With r²SCAN+rVV10, we obtain for PaInSe₃ (Cmcm) a nearest neighbours (Pa–Se) of 2.77 Å and a nearest neighbours (In–Se) of 3.02 Å.